Q: What does r2SCAN give for the Ca–Ti complex (Ca(Hf)–Ti(Hf)) in baddeleyite-type HfO2 (defect charge of -2) (remark: such values missed their lab check)?
A: The initial-state O 1s binding-energy shift from the perfect crystal (one atom 3.1 Å from the defect's centre) is -0.85 eV, the initial-state O 1s binding-energy shift from the perfect crystal (one atom 3.2 Å from the defect's centre, the lower in value of 2 sorts there) is -0.86 eV, the initial-state O 1s binding-energy shift from the perfect crystal (one atom 3.2 Å from the defect's centre, the higher in value of 2 sorts there) is -0.36 eV, the initial-state O 1s binding-energy shift from the perfect crystal (one atom 3.6 Å from the defect's centre) is -0.33 eV, the initial-state O 1s binding-energy shift from the perfect crystal (one atom 3.9 Å from the defect's centre) is -0.77 eV and the initial-state O 1s binding-energy shift from the perfect crystal (one atom 4.1 Å from the defect's centre) is -0.42 eV.

Q: What does r2SCAN + T-matrix and Boltzmann transport give for a Be substitutional on In in cubic In2O3 (1×10²⁰ cm⁻³ of Be_In defects with charge +3, C2 host site, relaxed off-site configuration, phonon scattering by free carriers ignored) (remark: this method missed its lab check on dopants that give free carriers; the defect's scattering is probably a little low)?
A: The reduction of the lattice thermal conductivity at 300 K is 25 % and the added thermal resistivity at 300 K is 24 m K/kW.